Simulation summary

gaseous Mo(OH)3⁺ (triplet, cation of: trihydroxomolybdenum) was studied in B2GP-PLYP-D3(BJ)//ωB97X-D3(BJ) (remark: a ground state's spin is unsure), where its singlet–triplet electronic energy gap (E<sub>S</sub> − E<sub>T</sub>) equals 0.12 eV. gaseous Co(NH2)(chd) (name: amido(1,3-cyclohexadiene)cobalt) was studied in B2GP-PLYP-D3(BJ)//ωB97X-D3(BJ) (remark: a ground state's spin is unsure; spin-contaminated), where its singlet–triplet electronic energy gap (E<sub>S</sub> − E<sub>T</sub>) equals -0.81 eV. Within ωB97M-V//ωB97X-D3(BJ), gaseous RuS2 (name: ruthenium disulfide) (remark: the singlet is spin-contaminated, so the true gap is probably about twice this; a ground state's spin is unsure) is found to have a singlet–triplet electronic energy gap (E<sub>S</sub> − E<sub>T</sub>) of 0.14 eV. Within r²SCAN-D4//ωB97X-D3(BJ), gaseous W(NH2)3⁺ (triplet, cation of: triamidotungsten) (remark: a ground state's spin is unsure) is found to have a singlet–triplet electronic energy gap (E<sub>S</sub> − E<sub>T</sub>) of 0.26 eV. Within PBE0-D3(BJ)//ωB97X-D3(BJ), gaseous Ti(SH)⁺ (triplet, cation of: (sulfanyl)titanium) (remark: the singlet is spin-contaminated, so the true gap is probably about twice this) is found to have a singlet–triplet electronic energy gap (E<sub>S</sub> − E<sub>T</sub>) of 0.46 eV. Within PBE0-D3(BJ)//ωB97X-D3(BJ), gaseous Zr(NH2)⁺ (triplet, cation of: amidozirconium) (remark: the singlet is spin-contaminated, so the true gap is probably about twice this) is found to have a singlet–triplet electronic energy gap (E<sub>S</sub> − E<sub>T</sub>) of 0.25 eV. Within B2GP-PLYP-D3(BJ)//ωB97X-D3(BJ), gaseous TiFCl2⁻ (triplet, anion of: dichlorofluorotitanium) (remark: the singlet is spin-contaminated, so the true gap may differ much) is found to have a singlet–triplet electronic energy gap (E<sub>S</sub> − E<sub>T</sub>) of 0.26 eV. gaseous AlS⁺ (triplet, cation of: aluminium monosulfide) was studied in ωB97M-V//ωB97X-D3(BJ) (remark: the singlet is spin-contaminated, so the true gap is probably about twice this), where its singlet–triplet electronic energy gap (E<sub>S</sub> − E<sub>T</sub>) equals 0.14 eV. gaseous NHF⁻ (triplet, in loosely held pieces, anion of: fluorohydridonitrogen) was studied in ωB97M-V//ωB97X-D3(BJ), where its singlet–triplet electronic energy gap (E<sub>S</sub> − E<sub>T</sub>) equals 0.27 eV. Within PBE0-D3(BJ)//ωB97X-D3(BJ), gaseous Ru(EtCp)(CO)⁻ (triplet, anion of: carbonyl(ethylcyclopentadienyl)ruthenium) (remark: the singlet is spin-contaminated, so the true gap is probably about twice this) is found to have a singlet–triplet electronic energy gap (E<sub>S</sub> − E<sub>T</sub>) of 0.15 eV. gaseous MoO2Me⁻ (triplet, anion of: methyldioxomolybdenum) was studied in PBE0-D3(BJ)//ωB97X-D3(BJ) (remark: the singlet is spin-contaminated, so the true gap may differ much; a ground state's spin is unsure), where its singlet–triplet electronic energy gap (E<sub>S</sub> − E<sub>T</sub>) equals 0.17 eV. gaseous ReO2⁻ (triplet, anion of: rhenium dioxide) was studied in r²SCAN-D4//ωB97X-D3(BJ) (remark: the singlet is spin-contaminated, so the true gap is probably about twice this), where its singlet–triplet electronic energy gap (E<sub>S</sub> − E<sub>T</sub>) equals 0.07 eV. Within ωB97M-V//ωB97X-D3(BJ), gaseous Te(CF3)⁺ (triplet, cation of: (trifluoromethyl)tellurium) (remark: the singlet is spin-contaminated, so the true gap is probably about twice this) is found to have a singlet–triplet electronic energy gap (E<sub>S</sub> − E<sub>T</sub>) of 0.34 eV. Within PBE0-D3(BJ)//ωB97X-D3(BJ), gaseous V(OiPr)3 (name: triisopropoxovanadium) (remark: the singlet is spin-contaminated, so the true gap may differ much) is found to have a singlet–triplet electronic energy gap (E<sub>S</sub> − E<sub>T</sub>) of 0.32 eV. Within ωB97M-V//ωB97X-D3(BJ), gaseous ReO2H (name: hydridodioxorhenium) (remark: the singlet is spin-contaminated, so the true gap may differ much; a ground state's spin is unsure) is found to have a singlet–triplet electronic energy gap (E<sub>S</sub> − E<sub>T</sub>) of 0.12 eV. Within B2GP-PLYP-D3(BJ)//ωB97X-D3(BJ), gaseous RuF(CO)⁺ (triplet, cation of: carbonylfluororuthenium) (remark: the singlet is spin-contaminated, so the true gap is probably about twice this; a ground state's spin is unsure) is found to have a singlet–triplet electronic energy gap (E<sub>S</sub> − E<sub>T</sub>) of 0.40 eV. gaseous HfF(NH3)⁻ (triplet, anion of: amminefluorohafnium) was studied in PBE0-D3(BJ)//ωB97X-D3(BJ) (remark: the singlet is spin-contaminated, so the true gap is probably about twice this; a ground state's spin is unsure; more diffuse functions might bind the anion more), where its singlet–triplet electronic energy gap (E<sub>S</sub> − E<sub>T</sub>) equals 0.03 eV. Within B2GP-PLYP-D3(BJ)//ωB97X-D3(BJ), gaseous NiCl⁻ (triplet, anion of: nickel monochloride) (remark: the singlet is spin-contaminated, so the true gap is probably about twice this; a ground state's spin is unsure) is found to have a singlet–triplet electronic energy gap (E<sub>S</sub> − E<sub>T</sub>) of -0.49 eV. Within ωB97M-V//ωB97X-D3(BJ), gaseous RhCl2⁻ (triplet, anion of: rhodium dichloride) (remark: the singlet is spin-contaminated, so the true gap is probably about twice this) is found to have a singlet–triplet electronic energy gap (E<sub>S</sub> − E<sub>T</sub>) of 0.41 eV. gaseous WH5⁻ (triplet, anion of: tungsten pentahydride) was studied in ωB97M-V//ωB97X-D3(BJ) (remark: the singlet is spin-contaminated, so the true gap is probably about twice this), where its singlet–triplet electronic energy gap (E<sub>S</sub> − E<sub>T</sub>) equals 0.31 eV. Within PBE0-D3(BJ)//ωB97X-D3(BJ), gaseous Mo(NMe2)3⁺ (triplet, cation of: tris(dimethylamido)molybdenum) (remark: a ground state's spin is unsure) is found to have a singlet–triplet electronic energy gap (E<sub>S</sub> − E<sub>T</sub>) of 0.26 eV. gaseous Ru(Me-amd)2 (name: bis(N,N'-dimethylacetamidinato)ruthenium) was studied in ωB97M-V//ωB97X-D3(BJ) (remark: the singlet is spin-contaminated, so the true gap is probably about twice this), where its singlet–triplet electronic energy gap (E<sub>S</sub> − E<sub>T</sub>) equals 0.33 eV. Within B2GP-PLYP-D3(BJ)//ωB97X-D3(BJ), gaseous RuHF2⁻ (triplet, anion of: difluorohydridoruthenium) (remark: the singlet is spin-contaminated, so the true gap is probably about twice this) is found to have a singlet–triplet electronic energy gap (E<sub>S</sub> − E<sub>T</sub>) of 0.42 eV. gaseous ZrMeF (name: fluoro(methyl)zirconium) was studied in ωB97M-V//ωB97X-D3(BJ) (remark: the singlet is spin-contaminated, so the true gap may differ much; a ground state's spin is unsure), where its singlet–triplet electronic energy gap (E<sub>S</sub> − E<sub>T</sub>) equals 0.04 eV. gaseous RuH2Cl2 (name: dichlorodihydridoruthenium) was studied in r²SCAN-D4//ωB97X-D3(BJ) (remark: the singlet is spin-contaminated, so the true gap is probably about twice this), where its singlet–triplet electronic energy gap (E<sub>S</sub> − E<sub>T</sub>) equals 0.32 eV. Within ωB97M-V//ωB97X-D3(BJ), gaseous WHF4⁻ (triplet, anion of: tetrafluorohydridotungsten) (remark: the singlet is spin-contaminated, so the true gap is probably about twice this) is found to have a singlet–triplet electronic energy gap (E<sub>S</sub> − E<sub>T</sub>) of 0.38 eV. gaseous V(SiH3)Cl3⁺ (triplet, rearranged, cation of: trichloro(silyl)vanadium) was studied in B2GP-PLYP-D3(BJ)//ωB97X-D3(BJ) (remark: the singlet is spin-contaminated, so the true gap is probably about twice this), where its singlet–triplet electronic energy gap (E<sub>S</sub> − E<sub>T</sub>) equals 0.34 eV. gaseous TaBr2⁻ (triplet, anion of: tantalum dibromide) was studied in ωB97M-V//ωB97X-D3(BJ) (remark: the singlet is spin-contaminated, so the true gap is probably about twice this; a ground state's spin is unsure), where its singlet–triplet electronic energy gap (E<sub>S</sub> − E<sub>T</sub>) equals 0.32 eV. Within ωB97M-V//ωB97X-D3(BJ), gaseous C2H⁺ (triplet, cation of: ethynyl radical) (remark: the singlet is spin-contaminated, so the true gap is probably about twice this) is found to have a singlet–triplet electronic energy gap (E<sub>S</sub> − E<sub>T</sub>) of 0.51 eV. Within r²SCAN-D4//ωB97X-D3(BJ), gaseous WO(OH)⁺ (triplet, cation of: hydroxooxotungsten) (remark: the singlet is spin-contaminated, so the true gap is probably about twice this) is found to have a singlet–triplet electronic energy gap (E<sub>S</sub> − E<sub>T</sub>) of 0.16 eV. gaseous BiCl2⁻ (triplet, anion of: bismuth dichloride) was studied in PBE0-D3(BJ)//ωB97X-D3(BJ), where its singlet–triplet electronic energy gap (E<sub>S</sub> − E<sub>T</sub>) equals 0.25 eV. gaseous Ru(acac)(CO)⁻ (triplet, anion of: (acetylacetonato)(carbonyl)ruthenium) was studied in PBE0-D3(BJ)//ωB97X-D3(BJ) (remark: the singlet is spin-contaminated, so the true gap may differ much; a ground state's spin is unsure), where its singlet–triplet electronic energy gap (E<sub>S</sub> − E<sub>T</sub>) equals 0.09 eV.